Calculated properties

PdNi5 (P-62m) by LDA (VWN) => near-Fermi-level density of states (DOS, window half-width ≈ 0.2 eV) 1.970 states/eV per atom, spin polarisation of the electronic states near the Fermi level -82.98 %, maximum site-projected spin moment 0.683 μB
SnIn2Se2Te2 (I-4m2) by GGA-PBEsol (remark: doubtful) => near-Fermi-level density of states (DOS, window half-width ≈ 0.2 eV) 0.306 states/eV per atom
monoclinic La2Pd2Au3 intermetallic (C2/m, monoclinic) by TASK => near-Fermi-level density of states (DOS, window half-width ≈ 0.2 eV) 0.364 states/eV per atom
rhombohedral Zr4VB3N2 (R-3m, rhombohedral), lattice fixed to that of Zr4VC3N2 by GGA-PBEsol => near-Fermi-level density of states (DOS, window half-width ≈ 0.2 eV) 0.298 states/eV per atom
monoclinic GaGeTe3 (P21/m, monoclinic) by BEEF-vdW => near-Fermi-level density of states (DOS, window half-width ≈ 0.2 eV) 0.402 states/eV per atom
tetragonal Nb8Ag intermetallic (I4/mmm, tetragonal) by HSE => near-Fermi-level density of states (DOS, window half-width ≈ 0.2 eV) 0.789 states/eV per atom
monoclinic Cu3Fe2Co intermetallic (Pm, monoclinic), at 6 gigapascals by mTASK => near-Fermi-level density of states (DOS, window half-width ≈ 0.2 eV) 0.507 states/eV per atom, spin polarisation of the electronic states near the Fermi level -48.60 %, maximum site-projected spin moment 2.882 μB
orthorhombic Nb6Pd3Au intermetallic (Amm2, orthorhombic) by WC (remark: doubtful) => near-Fermi-level density of states (DOS, window half-width ≈ 0.2 eV) 0.834 states/eV per atom
tetragonal BaPt2P (barium platinum phosphide) (I41/amd, tetragonal), biaxially strained by +3% in the (110) plane by DFT-LDA => near-Fermi-level density of states (DOS, window half-width ≈ 0.2 eV) 0.319 states/eV per atom, E(ε) − E(0) 17.61 meV/atom, ⟨σ_∥⟩ (tension positive) 3.757 GPa
VO (P-62m), on the lattice of TiO by TASK (remark: doubtful) => near-Fermi-level density of states (DOS, window half-width ≈ 0.2 eV) 1.040 states/eV per atom, spin polarisation of the electronic states near the Fermi level 52.11 %, maximum site-projected spin moment 2.287 μB
hexagonal Ti6CoS2 (titanium cobalt sulfide) (P-62m, hexagonal), [0001]–[1-100] shear strain: +1.8% by r²SCAN => near-Fermi-level density of states (DOS, window half-width ≈ 0.2 eV) 0.602 states/eV per atom, E(ε) − E(0) 1.446 meV/atom, shear stress 1.786 GPa
tetragonal Au5Zn3 intermetallic (P4/mmm, tetragonal), (001) plane strained biaxially by +1.5%, remaining dimensions unchanged by GGA-PBEsol => near-Fermi-level density of states (DOS, window half-width ≈ 0.2 eV) 0.237 states/eV per atom, E(ε) − E(0) 6.164 meV/atom, ⟨σ_∥⟩ (tension positive) 4.057 GPa
orthorhombic TaW3Cu2 intermetallic (Cmmm, orthorhombic), +3% axial strain along [010] at fixed cross-section by MVS => near-Fermi-level density of states (DOS, window half-width ≈ 0.2 eV) 0.719 states/eV per atom
rhombohedral CaSc2FeS6 (calcium scandium iron sulfide) (R-3, rhombohedral) by GGA-PBEsol => near-Fermi-level density of states (DOS, window half-width ≈ 0.2 eV) 0.528 states/eV per atom, spin polarisation of the electronic states near the Fermi level -78.50 %, maximum site-projected spin moment 1.461 μB
cubic Rh (Fm-3m, cubic), uniaxial [111] strain of +1.2% by GGA-PBEsol => near-Fermi-level density of states (DOS, window half-width ≈ 0.2 eV) 1.309 states/eV per atom, average Fermi velocity 6.096 10⁵ m/s, E(ε) − E(0) 3.079 meV/atom, uniaxial stress (tension positive) 6.134 GPa
tetragonal HfZrNi2Si4 (hafnium zirconium nickel silicide) (P4mm, tetragonal), at 4 gigapascals by r²SCAN => near-Fermi-level density of states (DOS, window half-width ≈ 0.2 eV) 0.566 states/eV per atom
Sc4RhCo2Mg (R-3m) by HSE (remark: doubtful: a missing or small moment may come from starting with too little spin, or none) => near-Fermi-level density of states (DOS, window half-width ≈ 0.2 eV) 0.296 states/eV per atom
cubic TiTaFePt intermetallic (F-43m, cubic) by GGA-PBEsol => near-Fermi-level density of states (DOS, window half-width ≈ 0.2 eV) 1.180 states/eV per atom, average Fermi velocity 3.143 10⁵ m/s, spin polarisation of the electronic states near the Fermi level 0.43 %, maximum site-projected spin moment 1.607 μB
tetragonal Y5SiSe4 (I4/m, tetragonal) by WC => near-Fermi-level density of states (DOS, window half-width ≈ 0.2 eV) 0.438 states/eV per atom
rhombohedral PdNi2Ge4 (palladium nickel germanide) (R-3m, rhombohedral) by GAM => near-Fermi-level density of states (DOS, window half-width ≈ 0.2 eV) 0.351 states/eV per atom
monoclinic PdAu2 intermetallic (C2/m, monoclinic), uniaxial [010] strain of -3.6% by HSE => near-Fermi-level density of states (DOS, window half-width ≈ 0.2 eV) 0.229 states/eV per atom
trigonal SbAlB2P4 (P3m1, trigonal) by r2SCAN+D3(BJ) => near-Fermi-level density of states (DOS, window half-width ≈ 0.2 eV) 0.212 states/eV per atom
GeSi6C (Amm2) by r²SCAN => near-Fermi-level density of states (DOS, window half-width ≈ 0.2 eV) 0.066 states/eV per atom
tetragonal UPd5Al2 intermetallic (I4/mmm, tetragonal), biaxially strained by +2.25% in the (110) plane by r²SCAN => near-Fermi-level density of states (DOS, window half-width ≈ 0.2 eV) 0.637 states/eV per atom, spin polarisation of the electronic states near the Fermi level 66.64 %, maximum site-projected spin moment 2.353 μB